ionic dissociation of C3H7NO2S in liquid H2O yielding C3H6NO2S⁻ + H⁺, ligand, in any protonation state: L-cysteinate by DLPNO-CCSD(T)/CBS//B3LYP-D4 plus ωB97M-V/SMD solvation with no outer waters and a literature proton hydration energy (remark: the same calculation in ωB97M-V/SMD missed its lab check; the method's mean absolute error on like measurements is 3.2 log units) -> pK_a at 25 °C 10.6
the aqueous equilibrium [Fe(C3H3O4)(H2O)5]²⁺ ⇌ [Fe(C3H2O4)(H2O)4]⁺ + H2O + H⁺, ligand, in any protonation state: malonate by LC-ωPBE-D3(BJ)/SMD//B3LYP-D4 with no outer waters and a literature proton hydration energy (remark: the same calculation in ωB97M-V/SMD missed its lab check; the method's mean absolute error on like measurements is 4.1 log units) -> pK_a at 25 °C -5.3